Simulation summary

1. Pd3CuSn4 in P-3m1, no. 164: PET-OMat-S (machine-learned potential) volume 20.4 Å³/atom
2. stannite Cu2MnSnS4 in I-42m: MACE-MPA-0 (machine-learned potential) volume 20.6 Å³/atom
3. WZrS4, sheet: DFT-PBE formation energy -0.98 eV/atom
4. PbRu2SnO6 in P4/mmm, no. 123: SevenNet-0 (machine-learned potential) volume 12.6 Å³/atom
5. Tl2MnGeTe4 in I-42m, no. 121: RPBE largest spin moment on one atom 4.428 μB
6. Cu2ScAlO4 in P-3m1, no. 164: DFT-PBEsol (remark: doubtful) hole mass (harmonic mean over directions) 1.295 m_e
7. ordered Ge0.625Si0.375 in P3m1, no. 156, (0001) biaxial strain, ε∥ = +2.4%, ε⊥ = 0: GFN1-xTB (tight binding) calculated smallest direct gap 0.211 eV
8. zinc-blende indium bismuthide, (110) biaxial strain, ε∥ = +3%, ε⊥ = 0: LAK (remark: doubtful) density of states within about 0.2 eV of the Fermi level 0.054 states/eV per atom
9. orthorhombic lanthanum chromite, alternating spin-up and spin-down (110) planes: r2SCAN+rVV10 (remark: doubtful: it includes the strain energy of another functional's geometry) energy relative to the ferromagnetic start -95.51 meV per Cr atom
10. Mg2TiSiO6 in R3, no. 146: DFT-PBEsol bulk modulus 184 GPa
11. TaW2Mo3N6 in P3m1, no. 156, -0.75% biaxial strain parallel to (11-20): DFT-PBEsol volume 11.7 Å³/atom
12. Ta2WC3 in Cmcm, no. 63: DFT-PBEsol lowest optical phonon at the zone centre (negative if imaginary) 97.59 cm⁻¹